DFT results

With r²SCAN, we obtain for Se_S (4-fold site) in Na1 S2 [I-42d, tetragonal] (1 out of 16) (remark: doubtful: it includes the strain energy of another functional's geometry) a substitution energy E_sub of 0.14 eV. With rev-vdW-DF2, we obtain for Ca substituting for Cd in CdH2O2 [P-3m1] (1 in 9) a substitution energy E_sub of -4.49 eV.